{"formula": "monoclinic zirconium oxide", "case": "point defect As_Zr, charge 0, spin 1/2, about C1 symmetry, nucleus: O with 1 As at 1.81 Å and 2 Zr at 2.16 to 2.21 Å, 1.81 Å from the atom with the most spin", "xc": "PBEsol on HSE06 geometries", "remark": "this charge is never the stable one", "isotropic ¹⁷O hyperfine coupling a [MHz]": -37.0, "axial ¹⁷O hyperfine coupling b (A∥ = a + 2b) [MHz]": -19.5, "quadrupole coupling eQVzz/h of ¹⁷O [MHz]": -5.74, "net spin on the atom (in its Voronoi cell) [electrons]": 0.118}
{"formula": "pristine (100) surface of TiN", "case": "RuO4 adsorbed on a full inhibitor layer of ethanol (bound by EtOH → C2H5O* + ½ H2; 6.7 per nm²), 1.78 nm² periodic slab model", "xc": "transition-state theory on rev-vdW-DF2//r²SCAN+rVV10", "remark": "not checked against measurements; its electronic state is in doubt; the adsorbed precursor is ionized, so this holds only at about one per cell; with estimated vibrations", "Arrhenius activation energy of molecular desorption (250 °C) [eV]": 0.81, "log10 of the rate constant of molecular desorption in s⁻¹ (150 °C)": 5.7, "log10 of the rate constant of molecular desorption in s⁻¹ (250 °C)": 7.6, "log10 of the rate constant of molecular desorption in s⁻¹ (350 °C)": 8.8}
{"formula": "gas-phase ligand exchange Ni(CH2CHCH2)Cp + Al(CH3)3 → Ni(CH2CHCH2)(CH3) + Al(CH3)2Cp", "xc": "ωB97X-D3(BJ)", "transition-state entropy at 298 K and 1 bar (relative to the separated reactants, singlet path, step 1 of 2) [J/(mol K)]": -196.9, "zero-point contribution to the transition-state enthalpy (relative to the separated reactants, singlet path, step 1 of 2) [kJ/mol]": 5.9}
{"formula": "amorphous In-Zn oxide (In:Zn = 1:1)", "case": "Zn atom (bonded to 4 O at 1.88 to 2.02 Å), defect-free, quenched sample 3", "xc": "HSE06 on r²SCAN geometries", "remark": "such values missed their lab check; a learned potential made the glass; the sign means little, as η is near 1", "quadrupole coupling C_Q of ⁶⁷Zn [MHz]": -16.4}